Simulation summary

Within r²SCAN, Ag self-diffusion along the Σ17 (410)[001] symmetric tilt grain boundary in fcc Ag (remark: this method missed its lab check) is found to have a migration barrier of the Ag vacancy (along [001]) of 0.23 eV, a migration barrier of the Ag vacancy (along [1-40]) of 0.40 eV and a migration barrier of the Ag self-interstitial (along [001]) of 0.05 eV.